First-principles data

We ran HSE06 on cubic Rh3B7O13Br (F-43c) and found that its calculated least direct gap is 3.11 eV.
We ran r2SCAN on orthorhombic ZrCa3O5 (Pnma) and found that its calculated least direct gap is 4.51 eV.
We ran HSE06 on Li2B3O4N (I-4m2) and found that its calculated least direct gap is 6.93 eV.
When monoclinic WMgNa4O6 (C2) is calculated with HSE06, the calculated least direct gap is 5.09 eV and the calculated band gap with spin-orbit coupling is 4.99 eV.
When Y2NF3 (P42/mcm) is calculated with HSE06, the calculated least direct gap is 4.01 eV.
When monoclinic VCrF5 (C2/c) is calculated with r2SCAN+U, the calculated least direct gap is 1.36 eV.
When Ge2Sb2Se7 (Pmmn) is calculated with r2SCAN+rVV10, the calculated least direct gap is 0.94 eV.
We ran HSE06 on rhombohedral Ba3B2O6 (R-3c) and found that its calculated least direct gap is 6.07 eV.
We ran r2SCAN on Ni4Al6O15(BO3) (Pm) and found that its calculated least direct gap is 1.01 eV.
We ran r2SCAN on half-Heusler SnNiTi and found that its calculated least direct gap is 1.36 eV.
We ran r2SCAN+U on LiWO2 (C2/c) and found that its calculated least direct gap is 3.11 eV.
We ran r2SCAN on YGa4N5 (Pmn21) and found that its calculated least direct gap is 1.21 eV.